At the DFT-r2SCAN level, antifluorite Mg<sub>2</sub>Ge (Fm-3m) (remark: without LO-TO splitting) shows a highest optical phonon frequency at Γ of 262 cm^-1.
According to optB86b-vdW, Ca2HgNSb (P4/mmm) has a theoretical band gap of 0.0 eV.
At the BEEF-vdW level, cubic FeAu<sub>7</sub> (Fm-3m) (remark: not the ground state) shows a D(E) averaged from about 0.2 eV below to about 0.2 eV above E<sub>F</sub> of 0.939 states/eV per atom, a degree of spin polarisation around E<sub>F</sub> of -66.74 % and a highest spin moment of any atom of 3.091 Bohr magnetons.
At the SevenNet-l3i5 (machine-learned potential) level, trigonal Ge<sub>2</sub>Sn<sub>4</sub>Se<sub>5</sub>Te (P3m1) (ε<sub>biax</sub> = -1.5% in the (11-20) plane) shows a total energy per atom referenced to zero strain of 2.448 meV/atom and an average of the two in-plane principal stresses (tension taken as positive) of -0.973 GPa.
At the DSH level, orthorhombic ScIn<sub>2</sub>N<sub>3</sub> (Imm2) shows a theoretical E<sub>g</sub> (direct) of 2.361 eV.
At the DFT-PBEsol level, orthorhombic MnCoPtNi (Pmmm) (ε<sub>biax</sub> = -0.75% in the (001) plane) shows a D(E) averaged from about 0.2 eV below to about 0.2 eV above E<sub>F</sub> of 1.119 states/eV per atom, an average band velocity magnitude at E<sub>F</sub> of 2.690 10⁵ m/s, a degree of spin polarisation around E<sub>F</sub> of 35.99 %, a highest spin moment of any atom of 2.838 Bohr magnetons, a total energy per atom referenced to zero strain of 1.514 meV/atom and an average of the two in-plane principal stresses (tension taken as positive) of -2.708 GPa.
According to DFT-r2SCAN, tetragonal RuPdAs (P4/nmm) has a D(E) averaged from about 0.2 eV below to about 0.2 eV above E<sub>F</sub> of 1.171 states/eV per atom, an orientationally averaged unscreened plasma frequency of 3.796 eV, a bare in-plane plasma frequency ω<sub>p</sub>,ab of 4.189 eV, an ω<sub>p</sub> ∥ c of 2.852 eV, a ⟨ρλ⟩ (orientational average) of 9.698 10⁻¹⁶ Ω m² and a product of resistivity and electron mean free path in the ab plane of 8.608 10⁻¹⁶ Ω m².
According to PET-OMAD-S (machine-learned potential), tetragonal BaIn<sub>2</sub>Te<sub>4</sub> (P4/nbm) has an elastic modulus C<sub>44</sub> of 10.23 GPa, a Voigt-Reuss-Hill Poisson ratio ν<sub>VRH</sub> of 0.273, a longitudinal wave velocity of the polycrystalline aggregate of 2.545 km s⁻¹, a shear sound speed (polycrystalline) of 1.423 km s⁻¹ and a Debye temperature from elastic constants of 142.4 K.
According to DFT (LDA), KRbAl2Si2 (P4mm) has a volume of 24 A^3/atom.
At the DFT-r2SCAN level, tetragonal AgCuTl<sub>2</sub>S<sub>4</sub> (I-42m) shows a B<sub>0</sub> of 59 GPa.
At the HSE12s+SOC level, monoclinic Cu<sub>2</sub>ZnIn<sub>2</sub>Se<sub>4</sub>S (Cm) shows a volume of 24 A^3/atom.
According to sX-LDA, RuPb (Pm-3m) has a theoretical band gap of 0.0 eV.
At the DFT-PBEsol level, double perovskite Sr<sub>2</sub>AlTaO<sub>6</sub> shows a lowest Γ-point phonon frequency excluding acoustic modes (imaginary reported as negative) of -55.41 cm^-1.
According to rSCAN, monoclinic Pb<sub>4</sub>Se<sub>3</sub>S<sub>5</sub> (Cm) (remark: doubtful: it includes the strain energy of another functional's geometry) has a formation energy referenced to the Fd-3m phases of PbS<sub>2</sub> and PbSe<sub>2</sub> of 1.025 meV/atom.
According to SCAN, cubic YScPd<sub>2</sub> (Fm-3m) has a D(E) averaged from about 0.2 eV below to about 0.2 eV above E<sub>F</sub> of 0.574 states/eV per atom and an average band velocity magnitude at E<sub>F</sub> of 7.044 10⁵ m/s.
At the revTPSS level, TiV2MoO6 (R3) (remark: doubtful) shows a highest spin moment of any atom of 1.775 Bohr magnetons.
At the DFT-PBEsol level, Cu2MoWTa4 (Amm2) shows a lowest Γ-point phonon frequency excluding acoustic modes (imaginary reported as negative) of 99.41 cm^-1, an electron-phonon coupling constant λ of 0.466 and a 300 K electron mean free path of 4.172 nm.
According to DFT-PBEsol, ω-Ti (uniaxially strained by -1.2% along [1-100]) has an average band velocity magnitude at E<sub>F</sub> of 2.348 10⁵ m/s, a total energy per atom referenced to zero strain of 1.187 meV/atom and an applied uniaxial stress (σ > 0 for tension) of -1.923 GPa.
According to DFT-r2SCAN, orthorhombic InAl<sub>2</sub>GaP<sub>2</sub>Bi<sub>2</sub> (Amm2) has a ΔE<sub>f</sub> of -0.2 eV/atom.
According to DFT-PBEsol, rhombohedral Cu<sub>5</sub>Si (R32) has a ΔE<sub>f</sub> of -0.1 eV/atom.
At the DFT-PBEsol level, tetragonal SrHgIn<sub>2</sub>Ge (I4mm) (ε<sub>biax</sub> = -1.6% in the (110) plane) shows a volume of 26 A^3/atom.
At the r2SCAN+SOC level, WIr5 (Cmmm) shows a D(E) averaged from about 0.2 eV below to about 0.2 eV above E<sub>F</sub> of 0.612 states/eV per atom.
According to mTASK, K3AgCl4 (Cmmm) (remark: doubtful) has a hole effective mass (harmonic mean over directions) of 8.357 m0.
According to DFT-PBEsol, BaO2 (Cmcm) has a static dielectric constant of 8. As measured, BaO2 (I4/mmm) has a static permittivity of 10.7 (298 K, at 2 MHz).
According to GAM, tetragonal TiAgZnCd (P4mm) has a D(E) averaged from about 0.2 eV below to about 0.2 eV above E<sub>F</sub> of 0.782 states/eV per atom and an average band velocity magnitude at E<sub>F</sub> of 3.601 10⁵ m/s.
At the DFT-HSE06 level, cubic ZrPdCuSn (F-43m) shows a lowest Γ-point phonon frequency excluding acoustic modes (imaginary reported as negative) of 112.7 cm^-1.
At the PBEsol+D3(BJ) level, KLiO (Cmce) (+2.25% shear strain between [100] and [010]) shows an average electronic part of the relative permittivity of 3.095 and a zero-frequency electronic refractive index (directional average) of 1.759.
At the DFT-r2SCAN level, Pd5Ge (C2/m) (remark: without LO-TO splitting) shows a highest optical phonon frequency at Γ of 239 cm^-1.
At the DFT (LDA) level, trigonal MgLaNi<sub>2</sub>P<sub>2</sub> (P-3m1) shows a volume of 15 A^3/atom.
At the r2SCAN-L level, tetragonal Ta<sub>4</sub>WRu<sub>3</sub> (I4/mmm) shows a volume of 16 A^3/atom.
According to DFT-r2SCAN, Y3ZnGa3Ge2 (P-62m) has a ΔE<sub>f</sub> of -0.7 eV/atom.
At the DFT (LDA) level, Ge3Pb5 (R3m) shows a ΔE<sub>f</sub> of 0.3 eV/atom.